First-principles data

* Cu2CdGeSSe3 (Cm), (010) surface, 16.0 Å film: PET-OMat-S (machine-learned potential) surface energy 0.42 J/m2
* rhombohedral Ti₂WMoC₄(112̄0) surface (R3m, No. 160), film thickness 6.1 Å: r2SCAN meta-GGA surface energy 2.94 J/m2
* orthorhombic YAu₃(001) surface (Pmmn, No. 59), film thickness 10.2 Å: DFT (PBEsol) surface energy 1.38 J/m2
* trigonal ScCuSe₂(112̄0) surface (P3m1, No. 156), film thickness 7.8 Å: MACE-MPA-0 (machine-learned potential) surface energy 0.47 J/m2
* Mg2Pt4Pd2B (I4/mmm), (101) surface, 18.6 Å film: PET-OMAD-S (machine-learned potential) surface energy 1.59 J/m2
* Zr6FeCo5 (Cmmm), (010) surface, 6.7 Å film: PBEsol+SOC (remark: doubtful: it includes the strain energy of another functional's geometry) surface energy 1.84 J/m2
* NiAu4Cu5 (P4/mmm), (110) surface, 8.2 Å film: r2SCAN+rVV10 surface energy 1.74 J/m2
* tetragonal CaMgLa₂(110) surface (P4/mmm, No. 123), film thickness 8.5 Å: r2SCAN+D3(BJ)-ATM surface energy 0.80 J/m2
* orthorhombic Sc₃GeTe₂(001) surface (Fddd, No. 70), film thickness 12.0 Å: SevenNet-l3i5 (machine-learned potential) surface energy 1.08 J/m2
* half-Heusler VRuSb (F-43m), (110) surface, 12.7 Å film: r2SCAN meta-GGA surface energy 1.81 J/m2
* rhombohedral Ti₂GaC(112̄0) surface (R3̄m, No. 166), film thickness 7.6 Å: HSE06 hybrid DFT (remark: doubtful: it includes the strain energy of another functional's geometry) surface energy 2.67 J/m2
* hexagonal Ru₂CoNi(112̄0) surface (P6̄m2, No. 187), film thickness 6.5 Å: DFT (PBEsol) surface energy 3.17 J/m2